DFT results

Sc<sub>2</sub>OsCu in P4/mmm by PBEsol → electronic density of states near the Fermi level (within about 0.2 eV) 0.591 states/eV per atom, ⟨v<sub>F</sub>⟩ 4.488 10⁵ m/s, G<sub>VRH</sub> 58.15 GPa, isotropic Young's modulus in the Voigt–Reuss–Hill (VRH) scheme 151.1 GPa, c<sub>11</sub> 223.3 GPa, c<sub>12</sub> 87.27 GPa
ordered Ta<sub>0.3</sub>Nb<sub>0.7</sub> in C2/m, under biaxial strain of +1% in the (010) plane, other dimensions fixed by r2SCAN → electronic density of states near the Fermi level (within about 0.2 eV) 1.390 states/eV per atom, strain energy 4.400 meV/atom, avg. in-plane stress (+ = tension) 3.740 GPa
Sc<sub>4</sub>Co<sub>2</sub>Cu in R-3m by PBEsol → electronic density of states near the Fermi level (within about 0.2 eV) 0.715 states/eV per atom
Y<sub>2</sub>TiLi<sub>6</sub> in P6/mmm by PBEsol+SOC (remark: doubtful) → electronic density of states near the Fermi level (within about 0.2 eV) 1.159 states/eV per atom, highest spin magnetic moment among all atomic sites 0.010 μB
Pd<sub>6</sub>AuAg in P4/mmm by LDA (remark: doubtful) → electronic density of states near the Fermi level (within about 0.2 eV) 1.082 states/eV per atom
TlIrS<sub>2</sub> in P6<sub>3</sub>/mmc by BEEF-vdW → electronic density of states near the Fermi level (within about 0.2 eV) 0.262 states/eV per atom, G<sub>VRH</sub> 21.20 GPa, isotropic Young's modulus in the Voigt–Reuss–Hill (VRH) scheme 57.06 GPa, c<sub>11</sub> 130.8 GPa, c<sub>12</sub> 55.03 GPa, c<sub>13</sub> 48.58 GPa
CrPt<sub>4</sub>CoP in P4/mmm by PBEsol (remark: doubtful) → electronic density of states near the Fermi level (within about 0.2 eV) 1.121 states/eV per atom, spin polarization ratio near the Fermi energy 87.61 %, G<sub>VRH</sub> 85.54 GPa, isotropic Young's modulus in the Voigt–Reuss–Hill (VRH) scheme 228.8 GPa, c<sub>11</sub> 331.5 GPa, c<sub>12</sub> 200.7 GPa
ScZnAlSn in Pmmm by HSE06 → electronic density of states near the Fermi level (within about 0.2 eV) 0.384 states/eV per atom, ⟨v<sub>F</sub>⟩ 6.204 10⁵ m/s, G<sub>VRH</sub> 41.98 GPa, isotropic Young's modulus in the Voigt–Reuss–Hill (VRH) scheme 106.4 GPa, ν<sub>VRH</sub> 0.267, speed of sound (longitudinal, polycrystalline) 4.842 km s⁻¹